- BeCN2 [Cc]: r²SCAN ΔEf -0.54 eV per atom